Calculated properties

CC(O)O on Rh(100) was studied in RPBE//rev-vdW-DF2 (remark: the same calculation in rev-vdW-DF2 missed its lab check), where its E_f [CH4(g)/H2O(g)/H2(g) reference] equals 4.05 eV.
CH3CH on Ir(100) was studied in RPBE//rev-vdW-DF2 (remark: the same calculation in rev-vdW-DF2 missed its lab check), where its formation energy referenced to gas-phase CH4 and H2 equals 1.55 eV.
SiH2CH3 on Si-terminated Mo3Si(110) with 17.7 F atoms per nm² preadsorbed (1.35 nm² cell) was studied in optB88-vdW//rev-vdW-DF2 (remark: the same calculation in rev-vdW-DF2 missed its lab check on clean surfaces; the surface itself rearranges; the layer rearranges into a higher form than its reference, and a lower one may exist; an adsorbed state may be short-lived), where its E_f [CH4(g)/SiH4(g)/H2(g) reference] equals 1.22 eV and its change in adsorption energy relative to the clean surface (positive = weaker binding) equals 2.11 eV.
Within HSE06, interstitial O atom in the vicinity of the a-Al2O3/a-InGaZn4O7 interface (0.7 Å into the amorphous Al2O3 from interface 1, bonded to 1 Al + 3 Zn at charge +1, bonded to 1 Al + 1 Ga + 1 Zn at charge -2, Fermi level at the VBM of amorphous InGaZn4O7, against O2 molecules) (remark: one site in one model; not converged with the cell's size; not checked against measurements) is found to have a defect formation energy E_f for q = -2 of 3.90 eV.
Within r2SCAN+rVV10//rev-vdW-DF2, HCOO on Ru(0001) with 1.3 DMBD nm⁻² preadsorbed (1.59 nm² cell, dmbd: 2,3-dimethylbutadiene) (remark: the same calculation in rev-vdW-DF2 missed its lab check on clean surfaces) is found to have an E_f [H2O(g)/CH4(g)/H2(g) reference] of 0.65 eV.
Within RPBE//rev-vdW-DF2, Ti(CH3NCH2)(N(CH3)2)2Cp adsorbed on Si/Ti-terminated C54-TiSi2(131) (axes a < b < c) (remark: the same calculation in rev-vdW-DF2 missed its lab check; a bond is so stretched that an adsorbate may be little more than its pieces) is found to have a ΔE_form (ref. Ti(s), CH4(g), NH3(g), H2(g)) of 12.36 eV.
CH3C(CH)CH3 adsorbed on Mo/Si-terminated tetragonal MoSi2(110) was studied in r2SCAN+rVV10//rev-vdW-DF2 (remark: the same calculation in rev-vdW-DF2 missed its lab check), where its formation energy referenced to gas-phase CH4 and H2 equals 2.93 eV.
F on O's site in amorphous Ga-Zn oxide (Ga:Zn = 1:1) (mean over sites, Fermi level at the conduction band minimum, against ½F2 and ½O2) was studied in HISS (remark: a learned potential made the glass; not checked against measurements; some of its traps are shallow in r2SCAN, and may ionise in a larger cell), where its E^f (q = -1) equals 0.16 eV.
Within optB88-vdW//rev-vdW-DF2, atomic H adsorbed on Co/Si-terminated CoSi(100) precovered with 1.9 (EtCp) per nm² (1.56 nm² cell) (remark: the same calculation in rev-vdW-DF2 missed its lab check on clean surfaces) is found to have a formation energy E_f with respect to gaseous H2 of -0.23 eV.
Within HISS, one H atom captured in an O vacancy in a-GaSnZnO_x (Ga:Sn:Zn = 1:2:4) (mean over sites, Fermi level at the conduction band minimum, against ½O2 and ½H2) (remark: a learned potential made the glass; not checked against measurements; some of its traps are shallow in r2SCAN, and may ionise in a larger cell; at some sites another trap is over 1 eV lower) is found to have an E^f (q = -1) of 3.70 eV.
Al(C2H5)Cl(ads) on Ni2Al3(10-11) with Al termination was studied in optB88-vdW//rev-vdW-DF2 (remark: the same calculation in rev-vdW-DF2 missed its lab check), where its ΔE_form (ref. Al(s), CH4(g), HCl(g), H2(g)) equals -1.15 eV.
Si on Hf's site near the interface of HfO2/SiO2 on Si(001) (4.5 Å into the amorphous HfO2 from interface 3, the second interface of SiO2 with HfO2, at a site bonded to 7 O, Fermi level at the VBM of Si, against Si and hcp Hf) was studied in HSE06 (remark: one site in one model; includes a wider rearrangement of the stack; not converged with the cell's size; a hybrid's energy for a metal is a doubtful reference; not checked against measurements), where its defect formation energy E_f for q = 0 equals 3.07 eV.
an O vacancy in amorphous In-Ga-Sn oxide (In:Ga:Sn = 4:1:1) (mean over sites, Fermi level at the conduction band minimum, against ½O2) was studied in HISS (remark: a learned potential made the glass; not checked against measurements; some of its traps are shallow in r2SCAN, and may ionise in a larger cell), where its E^f (q = 0) equals 3.83 eV.
CH3C(CH2)N on Si-terminated CoSi2(111) with 2.7 Co atoms per nm² preadsorbed (1.12 nm² cell) was studied in rev-vdW-DF2 (remark: this method missed its lab check on clean surfaces), where its E_f [CH4(g)/NH3(g)/H2(g) reference] equals 2.33 eV and its change in adsorption energy relative to the clean surface (positive = weaker binding) equals 0.17 eV.
Within HSE06, an As vacancy near the interface of Al2O3 on cation-terminated In0.5Ga0.5As(001) (4.9 Å into the In0.5Ga0.5As from interface 1, the upper cation-terminated (001) face of In0.5Ga0.5As against Al2O3, at a site bonded to 2 Ga + 2 In, Fermi level at the VBM of In0.5Ga0.5As, against grey As) (remark: one site in one model; the defect moves or rebonds away from this site; not checked against measurements) is found to have a defect formation energy E_f for q = -3 of 5.95 eV.
Within HSE06, Cl_O in amorphous In-Ga-Zn-O (In:Ga:Zn = 3:1:1) (at an O site originally bonded to Ga at 1.83 Å, In at 2.07 Å, In at 2.20 Å, Fermi level at the conduction band minimum, against ½Cl2 and ½O2) (remark: a learned potential made the glass; not checked against measurements; one site in one model; includes a lasting rearrangement of the glass) is found to have an E^f (q = +1) of 0.66 eV.
an O vacancy near the interface of amorphous HfO2 on monolayer WS2 (3.0 Å into the amorphous HfO2 from interface 2, at a site bonded to 4 Hf, Fermi level at the VBM of monolayer WS2, against O2 molecules) was studied in HSE06+D3(BJ) (remark: one site in one model; a nearby site is lower; a lower state of another sort isn't counted; a lower structure may be missing; not checked against measurements), where its defect formation energy E_f for q = +2 equals 1.91 eV.
the H adatom on Cl-precovered, Al-terminated Al3Ti(110) (11.4 Cl/nm²) (1.4 nm² cell) was studied in RPBE//rev-vdW-DF2 (remark: the same calculation in rev-vdW-DF2 missed its lab check on clean surfaces; the surface itself rearranges; the layer rearranges into a lower form than its reference; an adsorbed state may be short-lived; the layer has a lower arrangement that the search missed; may include a further rebuilding of the surface), where its formation energy E_f with respect to gaseous H2 equals -0.12 eV and its change in adsorption energy relative to the clean surface (positive = weaker binding) equals -0.14 eV.
Within r²SCAN, interstitial H near the interface of pseudomorphic Al0.5Ga0.5N on GaN(0001) (2.7 Å into the GaN from interface 1, the Ga face, (0001), of GaN against Al0.5Ga0.5N, bonded to 1 N at charge +1, bonded to 3 Ga at charge -1, Fermi level at the VBM of GaN, against H2 molecules) (remark: one site in one model; its depth differs with its charge; not checked against measurements) is found to have a defect formation energy E_f for q = -1 of 4.40 eV.
interstitial H near the interface of amorphous HfO2 on amorphous SiO2 (0.1 Å into the amorphous HfO2 from interface 1, bonded to 1 O at charge +1, bonded to 1 Si at charge -1, Fermi level at the VBM of amorphous HfO2, against H2 molecules) was studied in r²SCAN (remark: one site in one model; includes a wider rearrangement of the stack; not converged with the cell's size; not checked against measurements), where its defect formation energy E_f for q = -1 equals 3.44 eV.
the COOH adsorbate on the Mo(321) slab with a pre-existing adlayer of 2.4 Cp rings/nm² (1.67 nm² cell) was studied in RPBE//rev-vdW-DF2 (remark: the same calculation in rev-vdW-DF2 missed its lab check on clean surfaces; the layer has a lower arrangement that the search missed), where its E_f [H2O(g)/CH4(g)/H2(g) reference] equals 1.84 eV.
Within optB88-vdW//rev-vdW-DF2, CH3CCH2 on a NiSi(010) surface terminated by both Ni and Si atoms (indexed with b < a < c) (remark: the same calculation in rev-vdW-DF2 missed its lab check) is found to have a formation energy referenced to gas-phase CH4 and H2 of 1.88 eV.
Cl at an interstitial site in amorphous In-Zn oxide (In:Zn = 2:1 at. ratio) (mean over sites, Fermi level at the conduction band minimum, against ½Cl2) was studied in HSE06 (relaxed in HSE06) (remark: a learned potential made the glass; not checked against measurements), where its E^f (q = -1) equals -0.51 eV.
the H adatom on Br-precovered, Si-terminated NbSi2(10-12) (6.5 Br/nm²) (1.53 nm² cell) was studied in optB88-vdW//rev-vdW-DF2 (remark: the same calculation in rev-vdW-DF2 missed its lab check on clean surfaces; the surface itself rearranges), where its formation energy E_f with respect to gaseous H2 equals -0.14 eV and its change in adsorption energy relative to the clean surface (positive = weaker binding) equals 0.29 eV.
interstitial O near the interface of amorphous HfO2 on amorphous InGa3Zn2O8 (0.7 Å into the amorphous HfO2 from interface 1, bonded to 1 O at charge +2, bonded to 2 Hf + 2 Zn at charge -2, Fermi level at the VBM of amorphous InGa3Zn2O8, against O2 molecules) was studied in HSE06 (remark: one site in one model; not converged with the cell's size; not checked against measurements), where its defect formation energy E_f for q = +2 equals -2.02 eV.
Within RPBE//rev-vdW-DF2, Al(CH3CH(CH2)CH3)I adsorbed on Al-terminated D023-ZrAl3(110) (remark: the same calculation in rev-vdW-DF2 missed its lab check) is found to have a ΔE_form (ref. Al(s), CH4(g), HI(g), H2(g)) of 1.47 eV.
Within rev-vdW-DF2, Ni(CH3NC(CH3)NCH2)(Me-amd) adsorbed on Ni(111) (Me-amd: N,N'-dimethylacetamidinate) (remark: this method missed its lab check) is found to have a ΔE_form (ref. Ni(s), CH4(g), NH3(g), H2(g)) of 7.39 eV.
missing O atom near the interface of amorphous La2O3 with amorphous SiO2 (4.4 Å into the amorphous SiO2 from interface 1, at a site bonded to 2 Si, Fermi level at the VBM of amorphous La2O3, against O2 molecules) was studied in HISS (remark: one site in one model; not checked against measurements), where its defect formation energy E_f for q = 0 equals 5.89 eV.
Within rev-vdW-DF2, TiI adsorbed on Al-terminated γ-TiAl(110) precovered with 17.5 Al per nm² (1.37 nm² cell) (remark: this method missed its lab check on clean surfaces) is found to have an E_f [reference phases: Ti(s), HI(g), H2(g)] of -1.60 eV and a change in adsorption energy relative to the clean surface (positive = weaker binding) of 0.12 eV.
Within optB88-vdW//rev-vdW-DF2, CH2CH(CH2)NC(CH3)NC(CH2)CH2(ads) on NiAl(100) with Al termination (remark: the same calculation in rev-vdW-DF2 missed its lab check) is found to have an E_f [CH4(g)/NH3(g)/H2(g) reference] of 4.19 eV.
CHCC adsorbed on the Al/Cu-terminated (001) surface of η2-CuAl, indexed with b < c < a was studied in rev-vdW-DF2 (remark: this method missed its lab check), where its formation energy referenced to gas-phase CH4 and H2 equals 4.91 eV.
Within r²SCAN, missing O atom near the interface of a HfO2 film on GaN(0001) (0.8 Å into the amorphous HfO2 from interface 1, the Ga face, (0001), of GaN against HfO2, at a site bonded to 1 Ga + 2 Hf, Fermi level at the VBM of GaN, against O2 molecules) (remark: one site in one model; includes a wider rearrangement of the stack; not converged with the cell's size; a lower structure may be missing; not checked against measurements) is found to have a defect formation energy E_f for q = +2 of 2.29 eV.